We ran PBEsol on ZrWTe8 (space group P422) (+2.4% uniaxial strain along [110]) and found that its a is 6.537 Å, its unit-cell parameter c is 6.856 Å, its D_calc is 7.348 g/cc, its average distance from each atom to its closest neighbor is 2.843 Å, its shortest bond length from W to its first coordination sphere is 2.830 Å and its longest W bond length in the first coordination shell is 2.834 Å. When rock-salt RbI (space group Fm-3m) (at 0.5 GPa) is calculated with r2SCAN, the calculated lowest direct bandgap is 4.536 eV. As measured, RbI (rocksalt, Fm-3m) at ambient pressure has a band gap of 6.1 eV. When monoclinic NaBiO2 (space group C2/m) is calculated with PBEsol, the calculated bandgap is 1.52 eV. When tetragonal SrPdO2 (space group P4/mmm) (+1% biaxial strain in the (100) plane) is calculated with PBEsol, the calculated bandgap is 0.00 eV. We ran WC on monoclinic Bi2FeAlO6 (space group C2/m) (remark: doubtful: it includes the strain energy of another functional's geometry) and found that its heat of formation is -1.62 eV per atom. We ran MACE-MPA-0 (machine-learned potential) on monoclinic Ga7AlP6Sb2 (space group Pm) and found that its heat of formation is -0.33 eV per atom. When monoclinic HfTa3Si4 (space group Pm) is calculated with PBEsol, the mean atomic volume is 15.4 Å³ per atom. We ran MACE-MPA-0 (machine-learned potential) on CaZn3O4 (space group I-42m) and found that its elastic constant C44 is 44.41 GPa, its Poisson's ratio from the Hill-averaged bulk and shear moduli is 0.379, its polycrystalline longitudinal elastic wave velocity vl is 5.656 km/s, its transverse sound velocity vt of the polycrystalline aggregate is 2.499 km/s and its elastic-constant Debye temperature TD is 351.9 K. When rhombohedral Ga5As3Sb2 (space group R3m) is calculated with PBE, the calculated bandgap is 0.00 eV. When GaAs0.6Sb0.4 (alloy, F-43m) is measured, the band gap is 0.95 eV (298 K, E0 transition; flash-evaporated films and bulk samples, optical measurement). When rhombohedral MoSTe (space group R3m) (+1.2% biaxial strain in the (0001) plane) is calculated with PBE+D3(BJ) (remark: without LO-TO splitting), the top zone-centre optical mode is 405 1/cm. We ran MACE-MPA-0 (machine-learned potential) on orthorhombic zirconium titanate (space group Cmmm) (+3% uniaxial strain along [001]) and found that its ΔE vs. the undeformed cell is 9.320 meV per atom and its uniaxial normal stress (compression negative) is 8.271 GPa. When HfZrTiN3 (space group Imm2) is calculated with PBEsol, the longest N bond length in the first coordination shell is 2.282 Å. We ran PBE+U on orthorhombic SrLa3VO8 (space group Cmcm) and found that its a is 5.963 Å, its cell length b is 18.61 Å and its unit-cell parameter c is 7.764 Å. When hexagonal boron arsenide (space group P63/mmc) is calculated with GFN1-xTB (tight binding), the compression modulus is 75 GPa. When BAs (cubic, F-43m) is measured, the bulk modulus is 148 GPa. When monoclinic Hf3TiS8 (space group P2/m) (-0.75% biaxial strain in the (001) plane) is calculated with PBE+D3(BJ), the longest Hf bond length in the first coordination shell is 2.523 Å and the strain component in the direction normal to (001) is 0.277 %. When trigonal Sc2InN3 (space group P-3m1) is calculated with PET-OMat-S+D3(BJ) (machine-learned potential), the heat of formation is -1.36 eV per atom. We ran LDA on orthorhombic VHfTa2Si2 (space group Amm2) (at 6 GPa) and found that its DOS near EF (about ±0.2 eV) is 0.689 states/eV per atom. We ran CHGNet 0.3.0 (machine-learned potential) on zinc-blende boron phosphide (space group F-43m) (-1% uniaxial strain along [110]) and found that its ΔE vs. the undeformed cell is 0.202 meV per atom and its uniaxial normal stress (compression negative) is -0.596 GPa. When hexagonal CsZrCl3 (space group P63/mmc) is calculated with PBE, the heat of formation is -1.71 eV per atom. When trigonal CdZrCSe (space group P3m1) is calculated with vdW-DF, the calculated bandgap is 0.94 eV. We ran PBEsol on monoclinic Pb3Si2C3 (space group Pm) and found that its DOS near EF (about ±0.2 eV) is 0.294 states/eV per atom. We ran PBEsol on Zn2SSe (space group P3m1) and found that its a is 3.886 Å, its unit-cell parameter c is 19.09 Å, its D_calc is 4.826 g/cc, its average distance from each atom to its closest neighbor is 2.357 Å, its shortest bond length from Zn to its first coordination sphere is 2.317 Å and its longest Zn bond length in the first coordination shell is 2.449 Å. When trigonal Zr2STe3 (space group P-3m1) is calculated with rev-vdW-DF2, the mean atomic volume is 28.1 Å³ per atom. When CuSn (space group P63/mmc) (on the lattice of AuSn) is calculated with r2SCAN, the average distance from each atom to its closest neighbor is 2.839 Å and the average Cu-site bond length (8 nearest neighbors) is 2.859 Å.